Computed values

In the lab, BiFeO3 (perovskite) shows a saturation moment per atom of 0.01 μB (in a saturating field, 5 K, weak ferromagnetism of canted antiferromagnet, epitaxial film, SQUID magnetometry). When rhombohedral BiFeO3 (R3c) (-1% biaxial strain in the (0001) plane) is calculated with LDA+U, the net moment is 0.00 μB per atom.
When B3AlP3As (Amm2) (at 3 GPa) is calculated with r2SCAN meta-GGA, the volume is 14.1 Å³ per atom.
We ran MACE-MPA-0 (machine-learned potential) on KGeO6I (P312) and found that its shear modulus (Hill average) is 25.68 GPa, its Young's modulus (Hill average) is 65.58 GPa, its elastic constant C11 is 168.7 GPa, its elastic constant C12 is 68.45 GPa, its elastic constant C13 is 18.08 GPa and its elastic constant C33 is 35.92 GPa.
When chalcopyrite CdGeP2 (+1% biaxial strain in the (001) plane) is calculated with DFT (PBEsol), the energy relative to the unstrained cell is 1.311 meV/atom and the mean in-plane stress, positive in tension is 0.938 GPa.
When Sr2Au intermetallic (Pnnm) (+1.2% biaxial strain in the (010) plane) is calculated with DFT (PBEsol), the volume is 40.2 Å³ per atom.
We ran DFT (PBEsol) on NbIr2Al (Fm-3m) and found that its lowest optical phonon at the zone centre (negative if imaginary) is -113.6 cm⁻¹.
We ran HSE06 hybrid DFT on the cesium potassium gold chloride CsK3AuCl3 (Pm-3m) (-1.5% biaxial strain in the (111) plane) and found that its calculated band gap is 4.47 eV.
We ran r2SCAN meta-GGA on the cesium bismuth sulfide CsBiS2 (R3m) and found that its hole mass (harmonic mean over directions) is 1.634 m_e.
We ran OFR2 on Pb2ZnSnTe4 (R-3m) and found that its density of states within about 0.2 eV of the Fermi level is 0.055 states/eV per atom.
We ran PBEsol+D3 on AgInGeS4 (I-4) and found that its volume is 22.9 Å³ per atom.
We ran DFT (PBEsol) on the lanthanum titanium aluminum germanide LaTiAlGe2 (I-4m2) (remark: doubtful) and found that its resistivity from phonons at 300 K (in the basal plane) is 77.11 μΩ cm, its resistivity from phonons at 300 K (along c) is 63.25 μΩ cm, its electron-phonon coupling constant λ is 0.251 and its electrons' mean free path at 300 K is 5.337 nm.
We ran DFT (PBEsol) on Nb4TiMo3 (P4/mmm) (remark: without LO-TO splitting) and found that its top optical phonon is 252 cm⁻¹.